Computed values

Calculations on the neutral Fe self-interstitial (Fe_i) in EuFe4Sb12 (Im-3) (supercell of 34 atoms) with r2SCAN (remark: not the ground state; doubtful) yield a density of states within about 0.4 eV of the Fermi level of 0.455 states/eV per atom, a spin polarisation near the Fermi level of 59.30 %, a net spin moment of the cell of 18 μB and a largest spin moment on one atom of 6.974 μB.